Simulation summary

LDA gives the neutral oxygen vacancy (next to 1 Ni and 2 Ti) in Ti2NiO5 in Cmcm (relative to the pure elements, supercell of 48 atoms) (remark: doubtful: it includes the strain energy of another functional's geometry) a formation energy of 4.57 eV. r²SCAN gives the neutral magnesium vacancy in NiMg6O8 in Fm-3m (relative to the pure elements, supercell of 30 atoms) a formation energy of 9.22 eV. r²SCAN+D3(BJ) gives the neutral chlorine vacancy in RhAg2Cl6 in R-3 (relative to the pure elements, supercell of 36 atoms) a formation energy of 1.52 eV. r²SCAN predicts that a neutral molybdenum antisite on the phosphorus site (site 3 of 6) in Mo3WP6As2 in Cm (relative to the pure elements, supercell of 36 atoms) has a formation energy of 2.75 eV. r²SCAN gives a neutral Y vacancy in LaYAl2O6 in Imm2 (40-atom cell, from the pure elements) a formation energy of 13.15 eV. HSE06 predicts that a neutral Ti vacancy in Ti2V11 in R-3m (52-atom cell, V-rich) (remark: doubtful: it includes the strain energy of another functional's geometry) has a formation energy of 3.97 eV. r²SCAN predicts that the neutral aluminum vacancy in AlIr7 in Fm-3m (supercell size: 32 atoms, chemical potential limit: Al-rich) (remark: doubtful) has a formation energy of 3.27 eV. LDA gives a neutral Sc vacancy (site 2 of 3) in Sc5InN6 in Pmmm (48-atom cell, from the pure elements) (remark: doubtful: it includes the strain energy of another functional's geometry) a formation energy of 9.97 eV. r²SCAN+SOC predicts that neutral copper in an interstitial position in ordered Si0.5Ge0.25Sn0.25 in P1 (relative to the pure elements, supercell of 32 atoms) (remark: doubtful: it includes the strain energy of another functional's geometry) has a formation energy of 1.25 eV. r²SCAN predicts that a neutral strontium antisite on the zinc site in Zn2Mg2Sr in I4/mmm (relative to the pure elements, supercell of 25 atoms) has a formation energy of 1.98 eV. HSE06 predicts that neutral hydrogen in an interstitial position in Zn3Au2PdZr3 in P-62m (relative to the pure elements, supercell of 27 atoms) (remark: doubtful: it includes the strain energy of another functional's geometry) has a formation energy of -0.09 eV. PET-OMat-S (machine-learned potential) gives a neutral Au-on-Ni antisite (next to 1 Au, 7 In and 3 Ni) in PdNiAuIn2 in P3m1 (30-atom cell, from the pure elements) a formation energy of -0.12 eV. PBEsol predicts that neutral carbon in an interstitial position in γ′-AlNi3 in Pm-3m (supercell size: 32 atoms, chemical potential limit: Ni-rich) has a formation energy of -0.48 eV. LDA gives a neutral Te-on-Ga antisite (site 5 of 5) in a sheet of InGa5Te3Se3 (36-atom cell, from the pure elements) (remark: doubtful: it includes the strain energy of another functional's geometry) a formation energy of 2.24 eV. PET-OMat-S (machine-learned potential) gives a neutral hafnium antisite on the zirconium site in MnZr2Hf6 in P-62m (relative to the pure elements, supercell of 27 atoms) a formation energy of -0.03 eV. LDA gives the neutral tantalum vacancy (11-fold site) in a sheet of Ta2Te3 (supercell size: 30 atoms, chemical potential limit: Ta-rich) (remark: doubtful: it includes the strain energy of another functional's geometry) a formation energy of 1.21 eV. r²SCAN+rVV10 gives a neutral tantalum antisite on the tungsten site in WTa2CN2 in P3m1 (relative to the pure elements, supercell of 24 atoms) a formation energy of -0.95 eV. SCAN+rVV10 gives a neutral cadmium antisite on the mercury site (site 2 of 3) in Hg3Cd2STe4 in Cm (relative to the pure elements, supercell of 30 atoms) (remark: doubtful: it includes the strain energy of another functional's geometry) a formation energy of -0.58 eV. HSE06 gives the neutral strontium vacancy in CuRh2Sr3 in R-3c (relative to the pure elements, supercell of 24 atoms) (remark: doubtful: it includes the strain energy of another functional's geometry) a formation energy of 1.90 eV. r²SCAN predicts that a neutral O interstitial in CsRbPdSe2 in Imm2 (35-atom cell, from the pure elements) has a formation energy of -1.10 eV. r²SCAN gives the neutral gold vacancy in TaAu3Se4 in P-43m (relative to the pure elements, supercell of 32 atoms) a formation energy of 0.07 eV. r²SCAN gives the neutral tungsten vacancy in WMnO4 in P-1 (relative to the pure elements, supercell of 36 atoms) (remark: doubtful) a formation energy of 6.48 eV. MACE-MPA-0 (machine-learned potential) gives a neutral palladium antisite on the aluminum site (12-fold site) in Al5PdY in P4/mmm (relative to the pure elements, supercell of 28 atoms) a formation energy of -0.81 eV. PBEsol gives the neutral palladium vacancy (site 1 of 5) in InPd14Sb in P4/mmm (relative to the pure elements, supercell of 32 atoms) a formation energy of 1.63 eV.